Simulation summary

compound & symmetry & case & method & remark & surface energy [J/m²] & expt. \\
\hline
CrB-type ZrSi & - & (010) facet, 9.9 Å film & DFT-PBEsol & - & 2.2 & - \\
Zn$_5$HgTe$_6$ & Cm & (010) facet, 13.0 Å film & SevenNet-0 (machine-learned potential) & - & 0.2 & - \\
B$_2$CS & R3m & (11$\bar{2}$0) facet, 8.7 Å film & WC & doubtful: it includes the strain energy of another functional's geometry & 1.2 & - \\
ordered In$_{0.5}$Ga$_{0.5}$N & Cm & (010) facet, 6.7 Å film & PET-MAD-S 1.6 (machine-learned potential) & - & 1.5 & - \\
ZnHgSeTe & R3m & (11$\bar{2}$0) facet, 6.5 Å film & rSCAN & doubtful: it includes the strain energy of another functional's geometry & 0.3 & - \\
NbTiN$_2$ & I4$_1$/amd & (001) facet, 8.6 Å film & DFT-PBEsol & - & 1.5 & - \\
SnHfO$_4$ & Cmmm & (100) facet, 10.2 Å film & DFT (LDA) & doubtful: it includes the strain energy of another functional's geometry & 1.3 & - \\
Ba2Ni5Ge4 & C2/m & (100) surface, 5.4 Å film & PET-OMAD-S (machine-learned potential) & - & 1.0 & - \\
CuPt-ordered InAlP2 & R3m & (11-20) surface, 8.1 Å film & WC & doubtful: it includes the strain energy of another functional's geometry & 0.8 & - \\
ordered Sc$_{0.6}$Al$_{0.4}$N & Immm & (010) facet, 4.4 Å film & PET-MAD-S 1.6 (machine-learned potential) & - & 1.2 & - \\
Au2Ag & Immm & (010) surface, 6.1 Å film & PET-OMat-S (machine-learned potential) & - & 0.9 & - \\
TiNbO4 & I-4m2 & (100) surface, 7.8 Å film & WC & doubtful: it includes the strain energy of another functional's geometry & 0.6 & - \\
naquite (FeSi) & - & (001) facet, 11.0 Å film & optB86b-vdW & doubtful: it includes the strain energy of another functional's geometry & 2.7 & - \\
Na$_2$BrF & P4/mmm & (110) facet, 14.0 Å film & PET-MAD-S 1.6 (machine-learned potential) & - & -0.1 & - \\
SnCuAg$_2$ & Pmn2$_1$ & (100) facet, 6.9 Å film & DFT-r2SCAN & - & 0.8 & - \\
wurtzite ZnTe & P6$_3$mc & (11$\bar{2}$0) facet, 8.7 Å film & DFT-PBE & - & 0.2 & ZnTe (F-43m): surface energy 0.56 J/m² ((110) face, fracture energy, fracture experiments) \\
CoPtGeSi & Pmc21 & (010) surface, 12.1 Å film & r2SCAN+rVV10 & doubtful: it includes the strain energy of another functional's geometry & 2.2 & - \\
TlCsP$_2$S$_6$ & Imm2 & (100) facet, 14.2 Å film & PET-OMat-S (machine-learned potential) & - & 0.1 & - \\
CdSb$_4$ & P2$_1$/c & (001) facet, 13.6 Å film & PET-MAD-S 1.6 (machine-learned potential) & - & 0.4 & - \\
TaAlLi$_4$O$_6$ & Amm2 & (010) facet, 10.3 Å film & DFT (LDA) & doubtful: it includes the strain energy of another functional's geometry & 0.8 & - \\
C54 TiSi$_2$ & - & (001) facet, 10.6 Å film & SevenNet-l3i5 (machine-learned potential) & - & 1.7 & - \\
Ga$_2$SrH$_2$ & P$\bar{3}$m1 & (11$\bar{2}$0) facet, 4.4 Å film & MS2 & doubtful: it includes the strain energy of another functional's geometry & 0.9 & - \\
M-type TaLuO$_4$ & C2/c & (010) facet, 5.4 Å film & MACE-MPA-0 (machine-learned potential) & - & 1.2 & - \\
α-V$_2$O$_5$ & Pmmn & (010) facet, 11.5 Å film & PET-OMat-S+D3(BJ) (machine-learned potential) & - & 0.9 & - \\
AlB2 & P6/mmm & (11-20) surface, 4.5 Å film & rev-vdW-DF2 & doubtful: it includes the strain energy of another functional's geometry & 2.4 & - \\
Ni$_2$FeMn & I$\bar{4}$m2 & (100) facet, 7.0 Å film & MACE-MPA-0 (machine-learned potential) & not the ground state & 2.4 & - \\
Ga3AsSb2 & P3m1 & (11-20) surface, 8.5 Å film & DFT-PBE & doubtful: it includes the strain energy of another functional's geometry & 0.4 & - \\
TiHf$_2$C$_3$ & Immm & (001) facet, 19.1 Å film & PW91 & doubtful: it includes the strain energy of another functional's geometry & 3.5 & - \\
wurtzite ZnSe & P63mc & (10-10) surface, 13.8 Å film & PET-OMat-S (machine-learned potential) & - & 0.3 & ZnSe (F-43m): surface energy 0.6 J/m² ((110) face, fracture energy, fracture experiments) \\
AuPt & P$\bar{6}$m2 & (11$\bar{2}$0) facet, 8.3 Å film & DFT-PBEsol & - & 1.7 & - \\
WTa$_2$Si$_6$ & C222 & (001) facet, 13.1 Å film & AM05 & doubtful: it includes the strain energy of another functional's geometry & 2.6 & - \\
Sc3Ga2N5 & C2/m & (100) surface, 10.4 Å film & DFT (LDA) & - & 1.9 & - \\